DFT results

* Sn3S4Se2, Cl dopant on a S site (Cl_S) (site 2 of 4) in a sheet, 1 out of 12: PBEsol cell length a 3.733 Å, b lattice parameter 19.20 Å, out-of-plane distance between the outermost atoms 3.183 Å, doped-site bond distance d_avg, averaged over the 3 nearest neighbours 2.771 Å, areal strain based on area per atom 0.708 %